ωB97M-V//r2SCAN+rVV10 gives the reaction Zr(SCH3)3* + F* + CH3SH(g) → Zr(SCH3)4* + HF(g) at a top Zr atom (originally bonded to 6 F; already out on the surface, 6.4 Å from its lattice site) on fluorinated m-ZrO2(-111) with 18.0 F/nm² (rebuilt surface structure, A_cell = 1.33 nm²) (remark: not checked against measurements; a state may be metastable; includes a rearrangement of the surface; the surface has many rebuilt forms, and lower ones may exist; the surface is metastable, as it has a lower form) an energy change on ligand uptake of 0.80 eV.
r2SCAN+rVV10 gives the reaction AlCl3(PEt3)* + PEt3(g) → AlCl3(PEt3)2* at a top Al atom (originally bonded to 3 O) on clean (0001)-oriented α-Al2O3 slab (lateral cell area of 1.37 nm²) (remark: not checked against measurements; a state may be metastable; crowded by its periodic images) an energy change on ligand uptake of -0.58 eV.